We ran r²SCAN on Mg-doped Σ5 (210)[001] symmetric tilt grain boundary in fcc Ir (occupying Ir lattice sites, 1.21 solutes per nm²) and found that its shortest Mg-Ir distance is 2.85 Å, its Bader charge of the Mg solute is 1.65 e and its expansion normal to the boundary, relative to the clean one is 0.03 Å.